Within r²SCAN+rVV10, a Fm-3m AgBr(100)/I4mm Pb2ZrTiO6(110) [perovskite (100)] stack is found to have a W_sep of 0.920 J/m², a shortest interatomic distance across the interface of 2.60 angstrom and an interfacial dipole energy of 1.11 eV.

Within r²SCAN+rVV10, P63/mmc Co(0001) on F-43m BAs(111)B (remark: this method failed a lab check: work of separation) is found to have a W_sep of 2.77 J/m².

a Fm-3m Co2FeAl(110)/Pnma SrZrO3(001) stack, fit 2 was studied in r²SCAN+rVV10 (remark: this method failed a lab check: work of separation), where its W_sep equals 1.39 J/m².

Ti(0001) on a Ti2N(101) substrate was studied in r²SCAN+rVV10, where its W_sep equals 4.03 J/m², its work of adhesion Wad (at most 2γ_metal) equals 4.03 J/m², its Young's contact angle equals 47.4 degrees and its interfacial distance equals 1.65 angstrom.

Within r²SCAN+rVV10, bilayer VIrTe4 (remark: this method failed a lab check: work of separation) is found to have a work of separation W_sep of 0.416 J/m².

a PbI2/BiOI van der Waals heterostructure was studied in r²SCAN+rVV10 with HSE06 band edges, where its Ec(top layer) - Ec(bottom layer) equals 0.503 eV.

Within r²SCAN+rVV10, Pm-3m BaMoO3(100) on P4/nmm LaCuOSe(102) (remark: this method failed a lab check: work of separation) is found to have a W_sep of 1.54 J/m².

P6/mmm LaCu2(10-11) on P63mc AlN(10-10) was studied in r²SCAN+rVV10 (remark: this method failed a lab check: work of separation), where its W_sep equals 1.93 J/m².